[rev-vdW-DF2] AlH(CH3)2 + ScI3 → AlH(CH3)2I + ScI2 reaction with all species adsorbed on Al/Sc-terminated Al3Sc(111) (remark: the saddle is only one stage's, and another may be higher; DFT didn't follow the whole path): length of the breaking Sc-I bond in the transition state = 4.06 Å, Al-I separation at the saddle point for the nascent bond = 2.66 Å, transition-state imaginary-mode wavenumber with immobile slab atoms, sign dropped = 22 1/cm, net atomic Bader charges summed over the adsorbate in the transition state = -0.68 e, ZPE correction to Ea,fwd = 0.02 eV